DFT results

BaCaTi2O6 [Amm2, No. 38], +2% biaxial strain parallel to (001), zero out-of-plane strain by PBE (remark: without LO-TO splitting) → highest-frequency Γ mode without LO–TO splitting 666 cm^-1
TiGeO4 [F-43m], at 4.5 GPa by rigid-ion Morse (force field) (remark: without LO-TO splitting) → highest-frequency Γ mode without LO–TO splitting 1110 cm^-1
SrAl2ZrO6 [P4/mmm, No. 123] by MACE-MPA-0 (machine-learned potential) (remark: without LO-TO splitting) → highest-frequency Γ mode without LO–TO splitting 820 cm^-1
CTa2 [P-3m1, No. 164], same cell size and shape as CV2 by PBE (remark: without LO-TO splitting) → highest-frequency Γ mode without LO–TO splitting 849 cm^-1